At the DFT-r2SCAN level, sodium hopping between interstitial positions in Ta2N (P-31m, no. 162) shows a Q_Bader(Na), lowest-energy state of 0.65 e, a Na magnetic moment in the lowest-energy configuration of 0 Bohr magnetons, a ground-state relaxation volume of 12.6 Å^3, a nearest sodium-tantalum separation in the lowest-energy state of 2.31 Å and a nearest sodium-nitrogen separation in the lowest-energy state of 2.38 Å.
According to ωB97X-D3(BJ), the reactant complex of the gas-phase protolysis Rh(CH2CHCH2)3 + CH3C(O)OH → Rh(CH2CHCH2)2(CH3C(O)O) + CH3CHCH2 (spin-zero state) has a Rh-C bond length (bond that breaks during the reaction) of 2.13 Å, a Mayer bond order (MBO) of the Rh–C bond cleaved during the reaction of 1.79, a H-O bond length (bond that breaks during the reaction) of 0.98 Å, a Mayer bond order (MBO) of the H–O bond cleaved during the reaction of 0.88, a Rh–O distance (bond formed in the reaction) of 3.62 Å and a Mayer bond order (MBO) of the Rh–O bond created during the reaction of 0.00.
According to optB88-vdW//rev-vdW-DF2, the reaction SiH3Cl* → SiH3* + Cl* on Si-terminated CoSi2(111) precovered with 2.7 Me-amd per nm² (1.49 nm² cell, Me-amd: N,N'-dimethylacetamidinate) (remark: the same calculation in rev-vdW-DF2 missed its lab check on clean surfaces' barriers; the layer has a lower arrangement that the search missed; any barrier to entering the layer is left out; the saddle is mainly another motion than the bond's breaking) has a saddle-point energy with respect to the gaseous reactant of 0.11 eV.
According to r²SCAN+rVV10, the band of the antisymmetric Si-Cl stretch of Cl bonded to Si (one mode per cell) at the reacting site after the step SiHCl3(g) → SiHCl2* + Cl* (at two neighbouring top atoms (bare Si and bare Si)) on otherwise H-covered Si(111) (1.2 nm² cell) (remark: the product may have lower forms) has a mean bond distance of the stretching bonds of 2.049 Å and an interatomic force constant along the bond axis, from the Cartesian Hessian of 14.8 eV/Å².
At the binary-encounter-Bethe (BEB) theory on G0W0 levels//ωB97X-D3(BJ) level, gaseous 1-C6H12 (name: 1-hexene) (remark: not checked against measurements) shows a Maxwellian electron-impact ionization rate coefficient at Te = 2 eV of 3.2e-16 m³/s, a Maxwellian electron-impact ionization rate coefficient at Te = 3 eV of 2.9e-15 m³/s, a Maxwellian electron-impact ionization rate coefficient at Te = 5 eV of 2.1e-14 m³/s and a Maxwellian electron-impact ionization rate coefficient at Te = 10 eV of 1.1e-13 m³/s.
According to PBEsol on r²SCAN geometries, the recoil ejection of SiCl from the surface of reconstructed a-Si3N4 surface with NH2 and NH groups, further modified with 0.9 HCl per nm² (SiCl with 3 Si-N bonds to the surface given a translational kick straight out along the normal, its Si starting 2.31 Å under the highest atom, in a 1.16 nm² cell at 0 K) (remark: not checked against measurements; a learned potential made the glass) has a frozen-geometry removal energy E_rem of neutral SiCl of 12.57 eV.
According to rev-vdW-DF2, adsorbed BH3 on Mo(321) with preadsorbed B at 16.2 atoms/nm² (1.11 nm² surface supercell) (remark: the search may have missed a lower arrangement of the layer) has a net charge of the adsorbed species by Bader analysis of -0.32 e, a ΔΦ (after minus before adsorption) of 0.08 eV and a top harmonic vibrational frequency of the adsorbed species of 2495 1/cm.
At the rev-vdW-DF2 level, the reaction Rh(acac)(CO)2* → Rh(CO)2* + acac* on Rh(111) precovered with 6.4 CH3 per nm² (1.57 nm² cell, acac: acetylacetonate) (remark: this method missed its lab check on clean surfaces' barriers; any barrier to entering the layer is left out; DFT didn't follow the whole path) shows a saddle-point energy with respect to the gaseous reactant of 0.29 eV.